First-principles data

[r2SCAN+rVV10] Ge(110), with one H on each top Ge atom, etch step (*Ge)(*GeH)2GeH + HF(g) → (*Ge)(*GeH)GeHF + *GeH2 (HF breaking the Ge-Ge chain bond), 1.36 nm² cell: length of the new Ge-F bond in the product = 1.78 Å, length of the new Ge-H bond in the product = 1.53 Å
[r2SCAN+rVV10] Si0.5Ge0.5(100)-(2×1) with its dimer atoms each bearing one H, etch step (*Ge)2(*SiH)GeF + HF(g) + H2O(g) → (*Ge)2GeF2 + *SiH2 + H2O(g) (HF breaking the Ge-Si dimer bond, with H2O as the proton's relay), 1.22 nm² cell (remark: one random arrangement of the alloy): length of the new Ge-F bond in the product = 1.74 Å, length of the new Si-H bond in the product = 1.48 Å